First-principles data

hexagonal Hf6Bi2As [P-62m], on the lattice of Hf6Sb2As; HISS+SOC; N(E) within ~0.2 eV of E_F 0.482 states/eV per atom
rhombohedral ordered Sn0.5Ge0.25Si0.25 [R-3m], +2.4% biaxial strain in the (11-20) plane, other dimensions held; DFT-PBEsol; N(E) within ~0.2 eV of E_F 0.149 states/eV per atom; direction-averaged in-plane stress σ_ip (positive for tension) 2.802 GPa